Simulation summary

crystal, symmetry, theory, remark, ΔE_mix vs. F-43m BeS and F-43m HgS [meV per atom]
HgBeS2, P-4m2, PET-OMAD-S (machine-learned potential), doubtful: the cell and its end members may not have kept one structure, 72.02